| Compound | Space group | Case | Functional | E_vac − E_CBM [eV] |
|---|---|---|---|---|
| bismuth oxysulfide (Bi2O2S) | I4/mmm | (101)-oriented surface, terminated by Bi over O, from the bulk band edges | HSE06 hybrid DFT | 3.20 |